Ce2 Fe1 O4 (I4/mmm)
functional: r2SCAN meta-GGA
net spin moment: 0.78 Bohr magnetons per atom

Co1 Mn2 Si1 (F-43m), on the lattice of Mn2CoZn
functional: M06-SX
remark: doubtful: the cells may be in different spin or electronic states, so their differences needn't come from the stated change
net spin moment: 0.54 Bohr magnetons per atom

Mn3 Y1 Zn9 (C2/m)
functional: DFT (PBEsol)
remark: not the ground state
net spin moment: 0.63 Bohr magnetons per atom

Ag3 Al3 Co2 (P4/mmm), at 7.5 GPa
functional: vdW-DF-cx
net spin moment: 0.07 Bohr magnetons per atom

KGdSeS (P2/m)
functional: LDA+U+SOC
net spin moment: 1.74 Bohr magnetons per atom

Cl4 Li2 Mn1 (I-4), spins parallel
functional: DFT (PBEsol)
net spin moment: 0.71 Bohr magnetons per atom

Mn3FePt4 (P2/m)
functional: r2SCAN meta-GGA
net spin moment: 2.09 Bohr magnetons per atom

F2 Np1 O2 (R-3m)
functional: rVV10
net spin moment: 0.20 Bohr magnetons per atom

natrochalcite-type RbH<sub>3</sub>Cu<sub>2</sub>S<sub>2</sub>O<sub>10</sub>, on the lattice of KH3Cu2S2O10
functional: r2SCAN meta-GGA
net spin moment: 0.11 Bohr magnetons per atom

MnFe2Ni5 (Cmmm)
functional: LDA (VWN)
net spin moment: 1.31 Bohr magnetons per atom

I1 Nd1 O1 (P4/nmm)
functional: mBEEF
net spin moment: 1.00 Bohr magnetons per atom

Ca1 Fe1 O6 Ra1 Sr1 (F-43m)
functional: SCAN
net spin moment: 0.40 Bohr magnetons per atom

La2Ni17 (R-3m)
functional: DFT-LDA
net spin moment: 0.32 Bohr magnetons per atom

MnB2 (P6/mmm), on the lattice of NbB2
functional: TPSS
net spin moment: 1.01 Bohr magnetons per atom
observed: unstrained MnB2 (AlB2 type, P6/mmm): saturation moment per atom 0.0833 μB (bulk magnetic measurements)

K3 Ni1 O2 (P4<sub>2</sub>/mnm)
functional: DFT (PBEsol)
net spin moment: 0.17 Bohr magnetons per atom

F6 Hg1 Ir1 (R-3)
functional: HSE06 hybrid DFT
net spin moment: 0.12 Bohr magnetons per atom